First-principles data

hybrid DFT (HSE06) run on FeAlSb6 (space group C2/m) finished: calculated band gap = 0.00 eV